Crystal; Space group; System; Functional; Remark; Result
TaV₂Mn₃; P4/mmm; -; MACE-MPA-0 (machine-learned potential); -; "Hill-averaged shear modulus GH 85.47 GPa; E_Hill 230.0 GPa; stiffness matrix element C11 430.1 GPa; stiffness matrix element C12 132.0 GPa; stiffness matrix element C13 177.2 GPa; stiffness matrix element C33 396.2 GPa"
β′-MoO₃; P2₁/c; Re_Mo defect (site 2 of 2), 1 out of 8; r2SCAN meta-GGA; doubtful; "unit cell dimension b 7.391 angstrom; cell length c 10.80 angstrom"
In₂Ga₃PSb₄; Cm; V_Sb× defect (next to 3 Ga and 1 In), periodic cell with 30 atoms; r2SCANh; doubtful; cell spin magnetic moment 1 Bohr magnetons
Ta2O5; Pmmn; In substituting for Ta, 12.5% In; MGGAC; -; largest atomic spin magnetic moment 0.209 Bohr magnetons
Au₅Ag₄Zn₄ (110); I4/m; 21.3 Å thick film; SG4; -; N(E) within ~0.2 eV of EF 0.290 states/eV per atom
MgZn₅S₃Te₃; P3m1; V_Zn× defect (site 1 of 5), periodic cell with 36 atoms; HSE06 hybrid DFT; doubtful; "calculated maximum bandgap in the neighbourhood of the Fermi energy 0.991 eV; cell spin magnetic moment 0.000 Bohr magnetons"
RhPtNiGa; F4̄3m; Ru_Pt defect, 1 out of 8; r2SCAN meta-GGA; -; "a-axis length 5.974 angstrom; mean dopant-site bond length (CN = 8) 2.552 angstrom; ΔV/V (per-atom volumes) -0.094 %"
RhAs; -; slab model of the (100) surface, thickness: approx. 11 Å; DFT (PBEsol); -; N(E) within ~0.2 eV of EF 0.637 states/eV per atom